Simulation summary

TaNb2WP4 (space group Pmm2, #25), Hf on the Nb site (Hf_{Nb}) (site 2 of 2), 1 in 8 | r²SCAN+SOC (remark: doubtful: it includes the strain energy of another functional's geometry) | ΔE_sub: -0.39 eV
stannite silver zinc tin sulfide, Au on the Ag site (Au_{Ag}), 1 in 8 | PET-OMat-S+D3(BJ) (machine-learned potential) | ΔE_sub: 0.53 eV